Computed values

Crystal	Space group	Functional	Calculated band gap [eV]
ReMnAl2Pb2	P-4m2	rSCAN	0.0